{"compound": "Pb2AgBrCl4", "space_group": "C2/m", "method": "r2SCAN shifted to the HSE06 gap with spin–orbit coupling", "refractive index at 589 nm (at 28° from c)": 2.26, "refractive index at 589 nm (at 49° from a)": 2.42, "refractive index at 589 nm (along b)": 2.45}